r²SCAN + SOC predicts that BaLa₂O₄ (Pnma, #62) has a valence spin splitting of 0.00 meV, a valence spin splitting coefficient α of 0.00 eV Å, a conduction spin splitting of 0.00 meV and a conduction spin splitting coefficient α of 0.00 eV Å. r²SCAN + SOC predicts that Rb₂Sn(IO₃)₆ (R3̄, #148) has a valence spin splitting of 0.00 meV, a valence spin splitting coefficient α of 0.00 eV Å, a conduction spin splitting of 0.00 meV and a conduction spin splitting coefficient α of 0.00 eV Å.